{"formula": "corundum V2O3", "sg": "R-3c, No. 167", "case": "+1% biaxial strain parallel to (11-20)", "xc": "PET-OMat-S (machine-learned potential)", "remark": "doubtful: it relaxed to a cell whose proportions differ from the given one's by over 8%; without LO-TO splitting", "highest zone-center phonon [cm-1]": 649}
{"formula": "SrCu2Sn2", "sg": "C2/m", "xc": "DFT (r2SCAN)", "remark": "without LO-TO splitting", "highest zone-center phonon [cm-1]": 206}